DFT results

## Sn2PbSe3 (P-3m1)
r2SCAN+rVV10 results
450 nm reflectance: 64 %
550 nm reflectance: 59 %
633 nm reflectance: 58 %
650 nm reflectance: 58 %

## Ga5Zn3Sr2 (P-4m2)
DFT-r2SCAN results
450 nm reflectance: 56 %
550 nm reflectance: 58 %
633 nm reflectance: 61 %
650 nm reflectance: 60 %

## Ti3Cu4In2 (P-3m1)
DFT-r2SCAN results
450 nm reflectance: 48 %
550 nm reflectance: 49 %
633 nm reflectance: 50 %
650 nm reflectance: 51 %

## CeSb (Fm-3m)
r2SCAN+rVV10 results
450 nm reflectance: 37 %
550 nm reflectance: 40 %
633 nm reflectance: 38 %
650 nm reflectance: 39 %